At the LAK on r²SCAN geometries level, a Ga atom (bonded to 4 O; to 5 O without the defect; 3.24 Å from the defect) at interstitial H (charge -1; as H on metal; nearest metals In at 1.8 Å, Zn at 1.9 Å, Zn at 1.9 Å, Zn at 2.3 Å and Ga at 3.2 Å) in a-In–Ga–Zn–O with cation ratio In:Ga:Zn = 2:1:1 (remark: such values missed their lab check; a learned potential made the glass; usually not the lowest form at this charge) shows a C_Q(⁷¹Ga) of 15.1 MHz.

According to scalar-relativistic ωB97M-V, a free pair of neutral tantalum and rhenium atoms (lowest electronic state found, head-on collision, by centre-of-mass energy) (remark: not checked against measurements; lacks spin-orbit coupling, which matters here) has a closest-approach distance at 1 eV of 1.733 Å, a closest-approach distance at 3 eV of 1.675 Å, a closest-approach distance at 10 eV of 1.558 Å, a closest-approach distance at 30 eV of 1.399 Å and a closest-approach distance at 100 eV of 1.186 Å.

At the r²SCAN ΔSCF on r²SCAN+rVV10 geometries level, a surface Zn atom (bonded to 5 O; 1.2 Å below the adsorbate-free surface's top heavy atom; one of 2 alike) beside reacted EtSH (split into C2H5S (on Zn) and H (on O)) on (0001) face of wurtzite-structure ZnO after hydroxylation, carrying 5.6 OH bridges per nm² (coverage 0.92 per nm²) (remark: its lab check passed, but had no case like this; the slab has an unscreened polarization field; the slab's own field lowers the top's lines by roughly 0.2 eV against the substrate's; its calibration, in a metal, may not carry over; other products may be lower) shows an EB(Zn 2p3/2) (adsorbate-free surface E_vac = 0, calibrated to one experimental line) of 1024.26 eV.

According to HSE06, an N vacancy near the Si3N4/Al0.25Ga0.75N interface, polar faces of Al0.25Ga0.75N (1.8 Å into the amorphous Si3N4 from interface 2, the N face, (000-1), of Al0.25Ga0.75N against Si3N4, at a site bonded to 3 Si) (remark: one site in one model; this method missed its lab check) has a vertical charge transition level above the Al0.25Ga0.75N VBM (charge +3 → +2) of 2.61 eV, a reorganisation energy released in charge state +2 after vertical charge transition from +3 of 1.38 eV and a ΔQ (+3/+2) of 2.0 amu^½ Å.

At the RPBE ΔSCF on r²SCAN+rVV10 geometries level, a B atom (in B2H4; bonded to 2 H and B, and to O and Ir of the surface) of reacted B2H6 (split into B2H4 (on Ir and O) and 2 × H (on Ir)) on (111) surface of iridium with 25% of its fcc hollows occupied by oxygen in a 2×2 superstructure (coverage 0.98 per nm²) (remark: not checked against measurements; other products may be lower) shows a B 1s core-level shift relative to B bonded to 4 H and one B in gas-phase B2H6 after adding the work function of the adsorbate-free surface of -1.42 eV.

According to B2GP-PLYP-D3(BJ)//ωB97X-D3(BJ), gaseous MoCl2(NCMe)2⁺ (quartet, cation of: bis(acetonitrile)dichloromolybdenum) has a doublet–quartet electronic energy gap (ED − EQ) of 0.33 eV.

At the r2SCAN level, a substitutional chromium atom (CrW) in W (#229) shows a defect relaxation volume (216-site supercell) of -3.9 Å^3, a distance from the point-defect atom to the closest tungsten atom of 2.72 Å and a Bader net charge of the chromium atom forming the defect of 0.40 e.

At the RPBE//rev-vdW-DF2 level, CHOH* on CO-precovered Ru(0001), 5.9 CO nm⁻² (1.02 nm² cell) (remark: the same calculation in rev-vdW-DF2 missed its lab check on clean surfaces; an adsorbed state may be short-lived) shows an energy of formation from CH4(g), H2O(g) and H2(g) of 2.21 eV.

At the r²SCAN ΔSCF on r²SCAN+rVV10 geometries level, a C atom (bonded to 3 H and O; one of 4 alike) of intact adsorbed Hf(OMe)4 on clean (111) surface of copper (coverage 1.14 per nm²) (remark: its lab check passed, but had no case like this) shows a C 1s binding energy (referenced to the Fermi level, calibrated to one measured line) of 286.28 eV.

At the RPBE-D3//r²SCAN+rVV10 level, Mo(NtBu)2(NMe2)2 adsorbed on amorphous SiO2 with 4.1 F per nm² (coverage 0.69 per nm², intact) (remark: not checked against measurements; one small patch, and a learned potential made the glass; the surface is metastable, as it has a lower form) shows a binding energy to the surface (negative if bound) of -0.74 eV.

According to r2SCAN, an O atom (neighbours Ga at 1.80 Å (which has 4 O), Ga at 1.81 Å (5 O), Ga at 1.89 Å (4 O); 2.72 Å from the defect) at an O vacancy (charge +1; the missing O was bonded to 3 Ga; nearest metals Ga at 1.7 Å, Ga at 1.9 Å, Ga at 2.4 Å, Ga at 3.3 Å and Ga at 3.6 Å) in amorphous Ga2O3 (a-Ga2O3) (remark: a learned potential made the glass; this form is never the stable one in HSE06) has a s-projected atomic spin population (PAW sphere) of 0.007 electrons and a p-projected spin density integrated over the atomic PAW sphere of 0.036 electrons.

According to RPBE//rev-vdW-DF2, the splitting of Al(CH3)3Br* into Al(CH3)2Br* and CH3* on the Al3Ta(110) surface with aluminum as the outermost layer (remark: this method puts whole depositions too far uphill) has a surface reaction energy ΔE, each adsorbate in its own cell of -0.43 eV.

At the r²SCAN + Boltzmann transport with a constant relaxation time level, YB12 (Fm-3m) (r2SCAN structure) (remark: this method missed its lab check on Hall coefficients for a constant mean free path) shows an ordinary RH at 295 K (low-field limit, negative if electron-like) of -4.53 ×10⁻¹⁰ m³/C.

According to r²SCAN+rVV10//rev-vdW-DF2, CH3CHCH3 on Al-terminated Al3Ti(110) (remark: the same calculation in rev-vdW-DF2 missed its lab check) has a formation energy ΔEf with respect to gaseous CH4 and H2 of 2.03 eV.

At the PBEsol on HSE06 geometries level, P on Si's site in beta-Si3N4 (P63/m) (charge -2, spin 1/2, about C1 symmetry, nucleus: P with 2 N at 1.73 to 1.76 Å, part of the defect and with the most spin) (remark: this charge is never the stable one; the isotropic part lacks core polarization; in a test radical the isotropic part was over 25% off the all-electron value) shows a ³¹P isotropic hyperfine interaction a_iso of 238 MHz and a b(³¹P) (A∥ = a + 2b) of 234 MHz.

According to HSE06, silicon-site strontium (SrSi) in 4H-SiC (#186) (on the 2a site with 4 C neighbours at a mean 1.88 Å, with the pure elements as reservoirs) (remark: not checked against measurements) has a ΔHf (EF = E_VBM + Eg/2) of 7.49 eV, a favored charge state for the Fermi level at the gap center of -1 e, a defect formation energy of the +2 charge state for EF at the valence band edge of 6.77 eV, a defect formation energy of the +1 charge state for EF at the valence band edge of 7.10 eV, a defect formation energy of the 0 charge state for EF at the valence band edge of 7.88 eV and a defect formation energy of the -1 charge state for EF at the valence band edge of 9.06 eV.

At the HSE06 on r²SCAN geometries level, an O atom (bonded to 2 Ga and 1 Zn at 1.84 to 1.92 Å) in a-In–Ga–Zn–O with cation ratio In:Ga:Zn = 1:3:6 (defect-free, quenched sample 4) (remark: such values missed their lab check; a learned potential made the glass; the sign means little, as η is near 1) shows a ¹⁷O NMR quadrupolar coupling parameter C_Q of 4.72 MHz.

At the ωB97M-V//ωB97X-D3(BJ) level, the gas-phase dissociative ionization e⁻ + CF3CH=CF2 → CF3CHCF⁺ (rearranged) + F + 2 e⁻ (parent molecule: 1,1,3,3,3-pentafluoropropene) shows a thermodynamic threshold (T = 0 K) of 12.39 eV.

According to ωB97M-V//ωB97X-D3(BJ), the gas-phase dissociative electron attachment e⁻ + SiMe(NCO) → SiMe + NCO⁻ (remark: not checked against measurements) has a thermodynamic threshold (T = 0 K) of 1.38 eV.

At the transition-state theory on ωB97M-V//r²SCAN+rVV10 level, the reaction [C2H5S2]* + MoO2Cl2 → Cl* + [C2H5S2]MoO2Cl at a full inhibitor layer of 1,2-ethanedithiol (bound by ethanedithiol + OH* → C2H5S2* + H2O; 2.7 per nm²), less one molecule per cell, on a-Al2O3 with an OH site density of 7.2 sites/nm² (1.11 nm² cell, gas at 10 Pa) (remark: not checked against measurements; one patch of a glass that a learned potential made; the slab has a lower form; with estimated vibrations) shows a lg(r_net / s⁻¹) per site, competing pathways excluded, T = 250 °C of 3.9, a lg(r_net / s⁻¹) per site, competing pathways excluded, T = 400 °C of 3.0 and a lg(r_net / s⁻¹) per site, competing pathways excluded, T = 550 °C of 2.2.

According to r2SCAN, molybdenum in an interstitial position (Mo(i)) in m-HfO2 (net spin 2 μB at charge +2 and 1 μB at charge +1, in a metastable form at charge +1) (remark: from an extrapolated curve; such barriers missed their lab check, and real ones can be far lower) has a height of the crossing point above the initial-state minimum in the configuration coordinate diagram, electron capture at q = +2 of 0.33 eV.

At the r²SCAN-D4//ωB97X-D3(BJ) level, gaseous WF2(NH2) (name: amidodifluorotungsten) (remark: a ground state's spin is unsure) shows an electronic spin-state splitting E_quartet − E_doublet of -0.04 eV.

At the r²SCAN+rVV10 level, BMe3 adsorbed on bare Si(100), with buckled dimers (p(2×2)) (coverage 0.85 per nm², intact) (remark: this method missed its lab check; at best metastable, as a reacted form is lower in r2SCAN+rVV10) shows a binding energy to the surface (negative if bound) of -0.61 eV.

According to PBEsol, tetragonal P42/nmc ZrO2 co-doped with Nb on 12.5% of cation sites and N on 6.25% of anion sites (stress-free, one quasi-random Zr28Nb4O60N4 cell) (remark: not checked against measurements; the tetragonal cell is distorted, and is tetragonal only on average) has an average ion-clamped dielectric constant ε∞ of 5.97.

At the HSE06 level, Cl substituting for O in amorphous Al2O3 sandwiched between Ru(0001) electrodes (2.0 Å from the electrode's outer plane at interface 1, at a site bonded to 2 Al + 1 Ru, 10.5×10¹³ per cm²) (remark: one site in one model; the defect moves or rebonds away from this site; run without spin; only its sign was checked against measurements) shows a shift of the metal/oxide barrier for electrons (positive toward higher effective work function) of -0.51 eV.

At the r²SCAN+rVV10 level, BaTiO3 perovskite with 2 Ta on Ti sites and 1 barium vacancy per 8 f.u. (lowest arrangement found, stress-free, space group Cm, pseudocubic axes a ≤ b ≤ c) (remark: not checked against measurements; the cell is polar, so this may be a frozen ferroelectric's response; includes local shifts around the defects) shows a polarization estimated from nominal ionic charges of 17.3 μC cm⁻².

At the r²SCAN ΔSCF on r²SCAN+rVV10 geometries level, a Cl atom (bonded to Mo; one of 2 alike) of intact adsorbed MoOCl4 on O-terminated TiN(111) (1 ML of O on the sites of the next N layer, with H on one third of the O atoms) (coverage 1.08 per nm²) (remark: not checked against measurements; an idealized termination; a bond of the surface opens; a charge-transfer final state, so the main line may lie higher) shows a Cl 2p3/2 binding energy shift relative to Cl bonded to Mo in gas-phase MoOCl4 (work function of the adsorbate-free surface added) of -4.22 eV and a core-hole screening part of the Cl 2p3/2 CLS relative to Cl bonded to Mo in an isolated MoOCl4 molecule, with the pre-adsorption surface work function added to the binding energy of -1.44 eV.

At the r2SCAN level, a single H atom trapped in an O vacancy in low-density amorphous InGaZnO4 (4.75 g cm⁻³) (charge -1, with H bonded to Ga at 1.58 Å, Zn at 1.96 Å, and 2.79 Å from the nearest O) (remark: a learned potential made the glass; this method's wavenumbers just missed their lab check) shows a highest-frequency H vibrational mode (harmonic) of 1805 cm^-1 and a Bader charge of H of -0.41 e.

At the rev-vdW-DF2 level, the loss of one H atom from adsorbed CH2C(O)CHC(CH)O to the Mo(111) surface, leaving CH2C(O)CHC(C)O* and H* shows a r(C···H) of the scissile bond in the transition structure of 1.49 Å, a TS imaginary mode frequency with a frozen slab (absolute value) of 895 cm^-1, a net atomic Bader charges summed over the adsorbate in the transition state of -2.63 e and a ZPE(TS) − ZPE(reactant state) of -0.15 eV.

According to ωB97M-V//ωB97X-D3(BJ), gaseous Sc(SiH3)3 (name: tris(silyl)scandium) has a Si 3p character of the orbital vacated on vertical ionization of 63 %, a Sc 3d character of the orbital vacated on vertical ionization of 16 %, a H 1s character of the orbital vacated on vertical ionization of 8 %, a Si 3s character of the orbital vacated on vertical ionization of 6 %, a residual weight of the vertically ionized orbital after projecting out the occupied free-atom shells of 5 % and a root-mean-square orbital radius r_rms of the electron removed by vertical ionization of 2.3 Å.

At the LDA level, vacancy-compensated Sc-doped Pca2₁ HfO2, Sc on 12.5% of cation sites and vacancies on 3.12% of O sites ((001) film at -2% biaxial strain, one quasi-random Hf28Sc4O62 cell, single domain, axis 1 the long one and 3 along the polarization as counted from fluorite) (remark: not checked against measurements) shows a piezoelectric constant e33 of -0.62 C/m2, a piezoelectric constant e31 of -0.14 C/m2, a piezoelectric constant e32 of -1.14 C/m2, a piezoelectric constant e15 of 0.18 C/m2 and a piezoelectric constant e24 of 0.70 C/m2.

According to CCSD(T)//ωB97X-D3(BJ), the gas-phase dissociation ZrMeF → ZrF + CH3 (remark: not checked against measurements; a ground state's spin is unsure) has a bond strength (BDE, 0 K) of 2.75 eV.